| crystal | space group | system | functional | remark | result |
|---|---|---|---|---|---|
| RuFeCoGa | No. 129 | - | PBEsol | - | density of states within about 0.4 eV of the Fermi level 0.663 states/eV per atom; spin polarisation near the Fermi level 21.82 %; largest spin moment on one atom 2.756 μB; energy relative to the F-43m order -24.86 meV/atom |
| Pt3Ni5Ge3Si5 | No. 8 | - | HSE06 | - | density of states within about 0.4 eV of the Fermi level 0.229 states/eV per atom |
| HfMo3Se2Te6 | No. 156 | - | v2-sregTM | doubtful: the run may have ended in a false, metastable or unconverged electronic or spin state | density of states within about 0.4 eV of the Fermi level 0.259 states/eV per atom |
| Ag8CuSn3 | P3m1 | at 0.5 GPa | LDA | doubtful | density of states within about 0.4 eV of the Fermi level 0.356 states/eV per atom |